{"compound": "near-interface Si vacancy at SiO2 on Si(001) (model 3)", "system": "0.5 Å into the Si from interface 1, at a site bonded to 4 Si", "method": "DFT-r2SCAN", "remark": "one site in one model; one charge is only metastable; includes a wider rearrangement of the stack; the same calculation in HSE06 missed its lab check", "0/-1 CTL with respect to the VBM of Si [eV]": 1.55}